Calculated properties

Formula	Symmetry	Functional	Result
Ni₂La	I4₁/amd	r2SCAN	net magnetization 0.042 T; spin polarization at EF -13 %
NiPt3	Pnma	r2SCAN	volume scaling exponent of the magnetic moment 0.62; bulk modulus of elasticity 230 GPa
BaAuSb2	Cmcm	r²SCAN+rVV10	ε1 at 633 nm 3.0; ε2 at 633 nm 12
SrP₂O₆	P1̄	r²SCAN shifted to the HSE06 gap	direct absorption onset at α = 1 μm⁻¹ 7.82 eV; theoretical onset energy in excess of the band gap Eg 0.61 eV; direct absorption onset at α = 10 μm⁻¹ 9.11 eV; direct-transition absorption coefficient α(589 nm) 0.00 per μm; ideal solar cell efficiency η (thickness L = 0.5 μm, direct absorption) 0.0 %
ScZr3Sb2	I4mm	r2SCAN	number of electrons in occupied 5p states per Sb atom 3.7; mean energy of the filled antimony 5p states measured from the Fermi level -3.52 eV
HfKCl₁₄	P1	r²SCAN+rVV10	total spin magnetic moment with spin-orbit coupling 1.00 μB per formula unit
Ba₂GeSb₂	C2/m	r²SCAN+rVV10	nearest-neighbour Ge–Sb distance 2.69 angstrom; nearest-neighbour Ba–Ge distance 3.21 angstrom; nearest-neighbour Ba–Sb distance 3.46 angstrom
Bi₃Ca₂	Immm	r²SCAN+rVV10	formation energy per atom -0.73 eV atom⁻¹
Sn₂CuPd₄Y	R3̄m	r2SCAN	number of electrons in occupied 4d states per Y atom 2.0; mean energy of the filled yttrium 4d states measured from the Fermi level -2.95 eV; number of electrons in occupied 4d states per Pd atom 9.4; mean energy of the filled palladium 4d states measured from the Fermi level -3.38 eV; number of electrons in occupied 3d states per Cu atom 9.8; mean energy of the filled copper 3d states measured from the Fermi level -2.50 eV
WHfNa₂O₆	R3̄	r2SCAN	nearest-neighbour W–O distance 1.92 angstrom; nearest-neighbour Hf–O distance 2.07 angstrom; nearest-neighbour Na–O distance 2.38 angstrom
Bi₂Pd₆P	Fm3̄m	r2SCAN	nearest-neighbour Pd–P distance 2.28 angstrom; nearest-neighbour Pd–Bi distance 3.05 angstrom
HgLiNaSe₂	C2/m	r²SCAN+rVV10	effective hole mass parallel to b 0.21 m_e; effective hole mass mh parallel to [101] 1.8 m_e; hole effective mass at 25 degrees from the crystallographic c direction 15 m_e
Ga₂Ca₃P₄	Pnnm	HSE06	theoretical energy gap 1.34 eV
FeEuP₂O₇	P1̄	HSE06	max abs(m) in Eu atomic spheres 6.77 Bohr magnetons; max abs(m) in Fe atomic spheres 3.44 Bohr magnetons
LaPd5Ga2	Immm	r2SCAN	D(EF) 0.44 per eV per atom
AsO₂	P1̄	r²SCAN+rVV10	mean Bader charge on arsenic atoms 2.37 e; mean Bader charge on oxygen atoms -1.19 e